Computed values

Calculations on an O atom (neighbours Ga at 1.97 Å (which has 4 O), Ga at 1.99 Å (4 O), Ga at 2.02 Å (4 O), Zn at 2.20 Å (5 O); 2.43 Å from the defect) at an O vacancy (charge +2; the missing O was bonded to 1 Ga and 2 Zn; nearest metals Zn at 1.9 Å, Ga at 2.1 Å, Zn at 2.6 Å, Zn at 2.8 Å and Zn at 3.3 Å) in InGaZnO4 in the amorphous phase (1 eV smearing, energy calibration from the experimental ZnO peak position) with r2SCAN with half a core hole (remark: not checked against measurements; a learned potential made the glass) yield a peak absorption cross section at the oxygen K edge (1st peak out of 3) of 1.45 Mb, a cross section at the 2nd of 3 maxima in the O K-edge NEXAFS of 0.85 Mb and a photoabsorption cross-section σ at the 3rd of 3 O K-edge peaks of 0.59 Mb.